{"formula": "Rb2SeCl4Br2", "sg": "No. 139", "xc": "PBEsol", "harmonic average of the effective mass of holes over crystal directions [m_e]": 1.516, "Voigt–Reuss–Hill shear modulus [GPa]": 7.35, "VRH Young's modulus [GPa]": 18.62, "elastic tensor component C11 [GPa]": 23.47, "elastic tensor component C12 [GPa]": 6.45, "elastic tensor component C13 [GPa]": 10.00}
{"formula": "Heusler GaNi2Zr", "xc": "r2SCAN", "enthalpy of formation [eV per atom]": -0.54}
{"formula": "MoNb6Pd", "sg": "I4/mmm", "xc": "PBEsol", "wavenumber of the lowest-lying optical phonon at the Brillouin zone centre (negative if imaginary) [cm^-1]": 127.6, "basal-plane resistivity due to electron-phonon scattering at 300 K [micro-ohm cm]": 19.29, "phonon-limited electrical resistivity ρc at 300 K [micro-ohm cm]": 30.72, "electron-phonon coupling parameter": 0.442, "electronic mean free path at T = 300 K [nm]": 5.726}
{"formula": "HfCaF6", "sg": "No. 225", "xc": "LDA", "remark": "doubtful: it includes the strain energy of another functional's geometry", "enthalpy of formation [eV per atom]": -4.10}
{"formula": "CaSb2SnO6", "sg": "No. 146", "xc": "PBEsol", "Voigt–Reuss–Hill shear modulus [GPa]": 25.95, "VRH Young's modulus [GPa]": 63.12, "elastic tensor component C11 [GPa]": 114.3, "elastic tensor component C12 [GPa]": 58.34, "elastic tensor component C13 [GPa]": 4.13}
{"formula": "ZnIr3", "sg": "No. 47", "xc": "HSE06", "DOS within ~0.2 eV of EF [states/eV per atom]": 0.579, "mean magnitude of the group velocity on the Fermi surface [10⁵ m/s]": 4.822, "Voigt–Reuss–Hill shear modulus [GPa]": 133.9, "VRH Young's modulus [GPa]": 349.4, "polycrystalline Poisson's ratio ν (Hill average)": 0.305, "longitudinal acoustic velocity (polycrystalline average) [km s⁻¹]": 4.990}
{"formula": "PbGe8Si3", "sg": "No. 156", "xc": "PET-OMAD-S (machine-learned potential)", "remark": "without LO-TO splitting", "highest-frequency Γ mode without LO–TO splitting [cm^-1]": 377}
{"formula": "Re3WS6Te2", "sg": "No. 156", "xc": "r2SCAN", "remark": "doubtful: it includes the strain energy of another functional's geometry", "enthalpy of formation [eV per atom]": -0.28}
{"formula": "Al2Ni3Ta", "sg": "No. 123", "xc": "r2SCAN", "remark": "doubtful", "electron-phonon coupling parameter": 0.533}
{"formula": "Cs2AgBr", "sg": "R3m", "xc": "PBEsol", "enthalpy of formation [eV per atom]": -0.80}
{"formula": "Nb3Ge5As", "sg": "C2", "xc": "PET-OMat-S (machine-learned potential)", "enthalpy of formation [eV per atom]": -0.33}
{"formula": "SiC (silicon carbide)", "sg": "No. 44", "xc": "PBEsol", "a [Å]": 3.085, "cell parameter along the b axis [Å]": 9.349, "c [Å]": 4.502, "ρ_calc [g cm⁻³]": 3.076, "average distance from each atom to its closest neighbor [Å]": 1.753, "average distance from Si to its 2 nearest neighbors [Å]": 1.915, "experimental value": "SiC (α (6H), P63mc): density = 3.2 g/cm³"}